Ca3SnH2 (Cmcm)
functional: hybrid DFT (HSE06)
calculated band gap: 0.55 eV

SnGeSe2 (Pm), (111) surface
functional: r2SCAN+rVV10
surface energy: 0.32 J m⁻²